Calculated properties

[rev-vdW-DF2] single Rh atom on freestanding pristine monolayer TaS2 in the 1H phase (remark: not checked against measurements): penetration barrier through the sheet from the most stable site = 2.69 eV
[r2SCAN+rVV10 on rev-vdW-DF2 geometries] single W atom on freestanding 1H-NbS2 monolayer with one S vacancy in the top S layer (remark: not checked against measurements; noisy, as this method makes the sheet falsely magnetic; a lower state that displaces an atom of the sheet isn't counted): penetration barrier through the sheet from the most stable site = 1.57 eV
[rev-vdW-DF2 on r2SCAN+rVV10 geometries] single Ir atom on freestanding pristine monolayer PtSe2 in the 1T phase (remark: not checked against measurements; may not be converged; a lower state that displaces an atom of the sheet isn't counted): penetration barrier through the sheet from the most stable site = 1.45 eV
[rev-vdW-DF2 on r2SCAN+rVV10 geometries] single Ti atom on freestanding 1H-MoS2 monolayer with two adjacent S vacancies in the top S layer (remark: not checked against measurements): penetration barrier through the sheet from the most stable site = 3.06 eV
[RPBE on r2SCAN+rVV10 geometries] single Ti atom on unsupported 1H-phase MoTe2 monolayer with one Mo atom removed (remark: not checked against measurements; the top is a crossing of two electronic states; leaving the opening costs more): penetration barrier through the sheet from the most stable site = 5.32 eV
[r2SCAN+rVV10] one Ta atom on free-standing monolayer 1H-MoS2 with Nb in place of one Mo (remark: not checked against measurements; assumes that the spin changes freely; a lower state that displaces an atom of the sheet isn't counted): penetration barrier through the sheet from the most stable site = 2.20 eV
[r2SCAN+rVV10] one Mo atom on a perfect InSe monolayer without a substrate (remark: not checked against measurements; the top is a crossing of two electronic states; the highest hop lies on one face, not in the crossing; assumes that the spin changes freely): penetration barrier through the sheet from the most stable site = 1.84 eV
[HSE06+rVV10 on r2SCAN+rVV10 geometries] one Pd atom on free-standing single-layer 1T-PtSe2 with one Pt atom removed (remark: not checked against measurements; may not be converged; a much deeper state that heals the lattice may be missing; the highest hop lies on one face, not in the crossing): penetration barrier through the sheet from the most stable site = 2.34 eV
[r2SCAN+rVV10] lone molybdenum adatom on suspended monolayer 1H-WSe2 with one oxygen dopant replacing an Se atom of the upper face (remark: not checked against measurements; assumes that the spin changes freely; a lower state that displaces an atom of the sheet isn't counted): penetration barrier through the sheet from the most stable site = 1.79 eV
[r2SCAN+rVV10] one Pt atom on a perfect GaS monolayer without a substrate (remark: not checked against measurements): penetration barrier through the sheet from the most stable site = 2.62 eV
[RPBE on r2SCAN+rVV10 geometries] lone platinum adatom on suspended monolayer 1H-MoTe2 with one oxygen dopant replacing an Te atom of the upper face (remark: not checked against measurements): penetration barrier through the sheet from the most stable site = 0.64 eV
[HSE06+rVV10 on r2SCAN+rVV10 geometries] one Al atom on a free-standing graphene monolayer with a divacancy and 4 substitutional O at its rim (remark: not checked against measurements): penetration barrier through the sheet from the most stable site = 1.56 eV
[r2SCAN+rVV10] one Al atom on free-standing pristine monolayer 1H-MoTe2 (remark: not checked against measurements): penetration barrier through the sheet from the most stable site = 2.00 eV
[RPBE on r2SCAN+rVV10 geometries] one Cr atom on free-standing monolayer graphene with a V2 defect singly H-terminated at all 4 rim sites (remark: not checked against measurements; assumes that the spin changes freely; a lower state that displaces an atom of the sheet isn't counted): penetration barrier through the sheet from the most stable site = 0.67 eV
[RPBE on rev-vdW-DF2 geometries] lone tantalum atom on a free-standing one-layer 1H-NbS2 membrane with one vacant S column (two S atoms missing) (remark: not checked against measurements): penetration barrier through the sheet from the most stable site = 1.56 eV
[RPBE on rev-vdW-DF2 geometries] one Zr atom on free-standing monolayer 1H-TaS2 with one Ta vacancy (remark: not checked against measurements; leaving the opening costs more): penetration barrier through the sheet from the most stable site = 3.44 eV
[HSE06+rVV10 on r2SCAN+rVV10 geometries] one Ga atom on free-standing graphene with a trivacancy (remark: not checked against measurements; the path didn't fully converge; leaving the opening costs more): penetration barrier through the sheet from the most stable site = 2.24 eV
[RPBE on r2SCAN+rVV10 geometries] one Y atom on free-standing monolayer 1H-MoSe2 with one Mo vacancy (remark: not checked against measurements; leaving the opening costs more): penetration barrier through the sheet from the most stable site = 3.80 eV
[HSE06+rVV10 on r2SCAN+rVV10 geometries] one W atom on free-standing pristine monolayer WSe2 in the 1H phase, under 6% biaxial tension (remark: not checked against measurements): penetration barrier through the sheet from the most stable site = 3.76 eV
[HSE06+rVV10 on r2SCAN+rVV10 geometries] single Rh atom on unsupported 1H-phase MoS2 monolayer with one Mo atom removed (remark: not checked against measurements; assumes that the spin changes freely; leaving the opening costs more): penetration barrier through the sheet from the most stable site = 4.07 eV
[RPBE on r2SCAN+rVV10 geometries] single V atom on freestanding pristine monolayer MoTe2 in the 1H phase (remark: not checked against measurements; assumes that the spin changes freely): penetration barrier through the sheet from the most stable site = 3.10 eV
[rev-vdW-DF2 on r2SCAN+rVV10 geometries] one Ga atom on a free-standing octahedral (1T) PtS2 monolayer missing one S atom from its upper face (remark: not checked against measurements; a lower state that displaces an atom of the sheet isn't counted): penetration barrier through the sheet from the most stable site = 1.66 eV
[r2SCAN+rVV10] Ru adatom on free-standing 1H-MoS2 monolayer with a θ = 21.8° 5-7 tilt GB featuring S-S bonds (remark: not checked against measurements; assumes that the spin changes freely; leaving the opening costs more): penetration barrier through the sheet from the most stable site = 1.49 eV